According to DFT (r2SCAN), GeMgO6Y2 (No. 26) has a volume per atom of 12.5 Å³/atom.
According to hybrid DFT (HSE06), RbS (No. 71) has a calculated energy band gap of 2.76 eV.
At the r2SCAN+U level, FeO6V3 (No. 146) shows a largest local moment of 3.84 μ_B, a saturation magnetisation μ_0M_s of 0.11 T and an energy of the lowest non-ferromagnetic order relative to the ferromagnetic state of -117 meV per magnetic atom.
According to r2SCAN+U, CoHgK2O4 (No. 5) has a heat of formation of -1.13 eV per atom.
At the DFT-PBE level, orthorhombic dysprosium aluminate (remark: 4f levels left out) shows a calculated smallest direct gap of 5.78 eV.
At the DFT-PBE level, F6TiV (No. 163) shows a calculated density of 3.40 g cm⁻³, a ΔE vs. competing phases of 39 meV/atom and an energy of cohesion of 5.32 eV per atom.
According to DFT (r2SCAN), As2Cs2LaLi (No. 72) has a volume per atom of 36.5 Å³/atom.
At the r2SCAN, Reuss's bound at 300 K level, F6Ni2Zn (No. 136) shows a bulk modulus (Reuss bound) at 300 K calculated with r²SCAN of 117 GPa.
At the r2SCAN+rVV10 level, Mg3I2Cl4 (C2/m) shows a net spin moment of 0.00 Bohr magnetons per atom.
At the r2SCAN+rVV10 level, ArF4Fe (No. 14) shows a net spin moment of 0.00 Bohr magnetons per atom.
According to r2SCAN+rVV10, mercury(I) oxide (No. 178) has a heat of formation of -0.28 eV per atom.
According to DFT (r2SCAN), Cu2Hg5Na4S8 (No. 12) has a calculated density of 5.58 g cm⁻³, a ΔE vs. competing phases of 60 meV/atom and an energy of cohesion of 2.56 eV per atom.